Formula	Symmetry	Method	Mean atomic volume [Å3/atom]
monoclinic Ru2CoP2O10	P21/c	PBE+U	11.8